compound & symmetry & functional & calculated band gap Eg [eV] \\
\hline
AuNaO2 & C2/m, monoclinic & r2SCAN & 1.63 \\